DFT results

Task: estimate the r²SCAN result for Li3Nb3TeO12 (P1, No. 1).
Answer: ε(0) 31.7

Task: estimate the HSE result for Bi4Ta2O11 (P-1, No. 2).
Answer: ε(0) 63.3